DFT results

When SnOs2Zr (space group Fm-3m) is calculated with MS-B86bl, the formation energy is -0.23 eV per atom.
When Zn5HgS5Se (space group P3m1) is calculated with DFT-HSE06 (remark: doubtful: it includes the strain energy of another functional's geometry), the formation energy is -0.78 eV per atom.
We ran vdW-DF-cx on AlGa3NAs3 (space group R3m) (remark: doubtful: it includes the strain energy of another functional's geometry) and found that its formation energy is -0.23 eV per atom.
When Ti3TaC2Ge2 (space group Pmm2) is calculated with MS0, the formation energy is -0.32 eV per atom.
We ran optPBE-vdW on PtMo3S7Te (space group Pm) and found that its formation energy is -0.65 eV per atom.
We ran MACE-MPA-0 (machine-learned potential) on Al3Co6MoNb2 (space group P4/mmm) and found that its formation energy is -0.34 eV per atom.
We ran vdW-DF2 on CoMn3 (space group I4/mmm) (remark: doubtful: it includes the strain energy of another functional's geometry) and found that its formation energy is 0.11 eV per atom.
When Sb4As2SeS2 (space group P-1) (ordered P-1 structure) is calculated with DFT-PBEsol, the formation energy is -0.09 eV per atom.
When In2AlGa3Hg2 (space group Immm) is calculated with DFT-HSE06, the formation energy is 0.08 eV per atom.
When Zn2GeVP4 (space group I-4) is calculated with SevenNet-0 (machine-learned potential), the formation energy is -0.19 eV per atom.
We ran DFT-r2SCAN on NiRhSi3Ge (space group Pm) and found that its formation energy is -0.35 eV per atom.
When Ga3InSbAs3 (space group P1) is calculated with DFT (LDA) (remark: doubtful: it includes the strain energy of another functional's geometry), the formation energy is -0.21 eV per atom.
When CoPd3Ge2 (space group P3m1) is calculated with DFT-r2SCAN (remark: doubtful: it includes the strain energy of another functional's geometry), the formation energy is -0.26 eV per atom.
We ran DFT (LDA) on SnMg2O4 (space group Cmc21) (remark: doubtful: it includes the strain energy of another functional's geometry) and found that its formation energy is -2.61 eV per atom.
When Cu2InGa4 (space group C2/m) is calculated with optB88-vdW (remark: doubtful: it includes the strain energy of another functional's geometry), the formation energy is 0.10 eV per atom.
We ran DFT-HSE06 on KNaBi2Ti4O12 (space group Amm2) and found that its formation energy is -2.55 eV per atom.
When Sn4SSe2Te (space group P4/mmm) is calculated with DFT-PBEsol, the formation energy is -0.38 eV per atom.
When TaWCo9Cu (space group R3m) is calculated with SevenNet-0 (machine-learned potential), the formation energy is 0.00 eV per atom.
When MnFeCo2Pd6 (space group P21/m) is calculated with SevenNet-l3i5 (machine-learned potential), the formation energy is -0.04 eV per atom.
When AlInMgTe4 (space group I-4) is calculated with PET-OMAD-S (machine-learned potential), the formation energy is -0.48 eV per atom.
We ran PBE+U on V2Ti2SrO9 (space group P1) and found that its formation energy is -3.04 eV per atom.
When FePb2SbO6 (space group Fm-3m) is calculated with DFT-PBEsol (remark: not the ground state), the formation energy is -1.30 eV per atom.
We ran r2SCAN+rVV10 on TiCdN2 (space group P3m1) (remark: doubtful: it includes the strain energy of another functional's geometry) and found that its formation energy is -0.84 eV per atom.
When Hf3Al2YC5N (space group P1) is calculated with PET-OMAD-S (machine-learned potential), the formation energy is -0.48 eV per atom.
When Ga3InS4 (space group R3m) is calculated with r2SCAN+D3(BJ), the formation energy is -0.77 eV per atom.
When Zn3Be2Se3Te2 (space group Cm) is calculated with DFT-PBEsol, the formation energy is -0.55 eV per atom.
When ZnGeO3 (space group P21/m) is calculated with rev-vdW-DF2, the formation energy is -1.68 eV per atom.
We ran N12 on Y4BSeS2 (space group Imma) (Imma order with 62% unlike pairs) (remark: doubtful: it includes the strain energy of another functional's geometry) and found that its formation energy is -1.43 eV per atom.
We ran DFT-HSE06 on B2 BiLa (remark: doubtful: it includes the strain energy of another functional's geometry) and found that its formation energy is -1.01 eV per atom. Experiment gives BiLa (NaCl type, Fm-3m) a formation enthalpy of -53 kcal/mol.
We ran PET-OMat-S (machine-learned potential) on Zn4NiLu (space group F-43m) and found that its formation energy is -0.20 eV per atom.
When Cd3N (space group P-6m2) is calculated with DFT (LDA) (remark: doubtful: it includes the strain energy of another functional's geometry), the formation energy is 0.45 eV per atom.
We ran rVV10 on Cd8RhU2 (space group P4/mmm) and found that its formation energy is 0.15 eV per atom.